Simulation summary

Task: estimate the r²SCAN result for YSc3Ga2 (space group Immm).
Answer: volume 22.9 Å³ per atom

Task: estimate the r²SCAN result for orthorhombic Na₃Ba₇Pd₂ (space group Cmmm).
Answer: volume 51.5 Å³ per atom

Task: estimate the r²SCAN result for triclinic MgAgAl₃ (space group P1̄).
Answer: volume 17.8 Å³ per atom

Task: estimate the r²SCAN result for orthorhombic Hf₃Fe₄P₄ (space group Immm).
Answer: volume 13.8 Å³ per atom

Task: estimate the r²SCAN result for orthorhombic Sr₂Au₃In₅ (space group Cmc2₁).
Answer: volume 24.5 Å³ per atom

Q: What does r²SCAN give for tetragonal Ca₂Pt₄Ge₃As (space group P4̄m2)?
A: The volume is 19.0 Å³ per atom.

Q: What does r²SCAN give for PdCu2Zn8 (space group Imm2)?
A: The volume is 13.8 Å³ per atom.

Task: estimate the r²SCAN result for tetragonal MnNiIrGa (space group I4̄m2).
Answer: volume 13.0 Å³ per atom

Q: What does r²SCAN give for dietzeite (Ca₂CrO₄(IO₃)₂·H₂O)?
A: The volume is 13.6 Å³ per atom.

Q: What does r²SCAN+rVV10 give for ZnGa2Po4 (space group P-42m)?
A: The volume is 32.8 Å³ per atom.

Q: What does r²SCAN give for orthorhombic La₄CoPd₃ (space group Pmm2)?
A: The volume is 24.9 Å³ per atom.

Task: estimate the r²SCAN result for La2FePdN (space group P4/mmm).
Answer: volume 20.3 Å³ per atom

Task: estimate the r²SCAN result for tetragonal Ti₂Pd₃Cu (space group P4mm).
Answer: volume 14.7 Å³ per atom

Task: estimate the r²SCAN result for tetragonal ScZr₂Cu (space group I4/mmm).
Answer: volume 20.2 Å³ per atom

Q: What does r²SCAN give for Ca5Si7 (space group P-62m)?
A: The volume is 22.4 Å³ per atom.

Q: What does r²SCAN give for hexagonal Sc₃Ir₂In₃ (space group P6̄2m)?
A: The volume is 19.7 Å³ per atom.

Task: estimate the r²SCAN result for monoclinic Sr₂La₃NpN₆ (space group C2/m).
Answer: volume 17.9 Å³ per atom

Q: What does r²SCAN give for hexagonal HfSnAs₂ (space group P6̄m2)?
A: The volume is 23.1 Å³ per atom.

Task: estimate the r²SCAN result for tetragonal Sr₅Au₂Zn (space group I4/mcm).
Answer: volume 34.5 Å³ per atom

Q: What does r²SCAN give for monoclinic Na₃In₂RhO₆ (space group C2/m)?
A: The volume is 11.8 Å³ per atom.

Q: What does r²SCAN give for tetragonal Ti₂Ir₃In (space group P4/mmm)?
A: The volume is 15.6 Å³ per atom.

Q: What does r²SCAN give for tetragonal WRh₈ (space group I4/mmm)?
A: The volume is 13.9 Å³ per atom.

Q: What does r²SCAN give for hexagonal CrNi₅ (space group P6̄2m)?
A: The volume is 10.9 Å³ per atom.

Q: What does r²SCAN give for tetragonal LaNiCuIn₂ (space group P4/nmm)?
A: The volume is 21.0 Å³ per atom.